DFT results

VCrB₄ (Pmmm) by PBEsol -> magnetic moment per atom 0.1 μB per atom
KRhF₆ (R3̄), at a pressure of 5 GPa by WC -> magnetic moment per atom 0.2 μB per atom
InGeCrF₆ (P3), +1.5% uniaxial strain parallel to [112̄0] by r²SCAN+rVV10 (remark: doubtful) -> magnetic moment per atom 0.3 μB per atom
FeTe (P6₃/mmc) by r2SCAN -> magnetic moment per atom 1.4 μB per atom
PtNi₃ (R3̄m) by AM05 -> magnetic moment per atom 0.6 μB per atom; vs lab value: Ni0.75Pt0.25 (alloy): saturation moment per atom 0.44 μB
Cu7Co (Fm-3m), on the lattice of Rh7Co by PBEsol -> magnetic moment per atom 0.2 μB per atom
CuAl2-type FeGe₂, biaxially strained by +1.6% in the (110) plane by PBEsol -> magnetic moment per atom 0.4 μB per atom
NiCu (I4₁/amd), in the AuCu lattice by MS1 -> magnetic moment per atom 0.4 μB per atom
Mn2InAl (P4/mmm) by PBEsol -> magnetic moment per atom 1.2 μB per atom
TiAg₂ (I4/mmm) by HSE06 -> magnetic moment per atom 0.3 μB per atom
Mg₂NiO₃ (Immm), -1.5% uniaxial strain parallel to [100] by OFR2 -> magnetic moment per atom 0.0 μB per atom
Sc₃CoNiPt (I4/mmm) by r2SCAN -> magnetic moment per atom 0.1 μB per atom